compound, case, method, remark, equilibrium trap charge state with EF at Ev of a-In₃GaZn₂O₈ [e], stable charge state at the CBM of amorphous In₃GaZn₂O₈ [e]
silver interstitial near the heterointerface of an amorphous HfO₂ film on amorphous In₃GaZn₂O₈, "0.5 Å into the amorphous In3GaZn2O8 from interface 2, bonded to 4 O at charge +3, bonded to 3 O + 1 Zn at charge +1", HISS, one site in one model; shallow levels aren't counted; includes a wider rearrangement of the stack, 3, 1
V_O defect in the interface region of a-Al₂O₃ on a-In₃GaZn₂O₈, "interface 2, depth 1.4 Å into a-In₃GaZn₂O₈, CN(Ga) = 1, CN(In) = 2, CN(Zn) = 1", TASK, one site in one model; shallow levels aren't counted; a lower structure may be missing, 2, 0.00